DFT results

Crystal, Functional, Remark, Result
(GeO₂)₀.₄₄(HfO₂)₀.₂₅(ZrO₂)₀.₂(SiO₂)₀.₁₁ glass, r2SCAN+rVV10, a learned potential made the glass, material density 5.371 g/cc; elastic modulus 88.8 GPa; average cation coordination number 5.11; bond length (mean) 1.940 Å; formation energy E_f -2.71 eV per atom
(HfO₂)₀.₇₄₁(ZrO₂)₀.₂₀₁(Nb₂O₅)₀.₀₅₈ glass, r2SCAN, a learned potential made the glass, static dielectric constant 22.2
amorphous As50Sn9Te41, r2SCAN with HSE06's shift, "a learned potential made the glass; this method failed a lab check: Tauc gap, between like materials", calculated Tauc gap energy ET 0.623 eV
(SiO₂)₀.₈₈₃(Al₂O₃)₀.₀₇₃(P₂O₅)₀.₀₄₅ glass, r2SCAN, a learned potential made the glass, static dielectric constant 4.19
(La₂O₃)₀.₆₄(Nb₂O₅)₀.₃₆ glass, r2SCAN with HSE06's shift, a learned potential made the glass, calculated Tauc gap energy ET 4.75 eV; index of refraction (n) for 633 nm light 2.103
Si₀.₉₅Al₀.₀₅O₁.₁₃₆N₀.₅₅₉ glass, r2SCAN, a learned potential made the glass, static dielectric constant 5.30
amorphous Si39Al26B18Ge17 oxide, r2SCAN, a learned potential made the glass, static dielectric constant 4.71
Ge₂₅Sb₂₀Te₄₁Se₁₄ glass (at.%), r2SCAN+rVV10, a learned potential made the glass, material density 5.508 g/cc; elastic modulus 23.9 GPa; mean coordination 2.79; bond length (mean) 2.725 Å; formation energy E_f -0.0137 eV per atom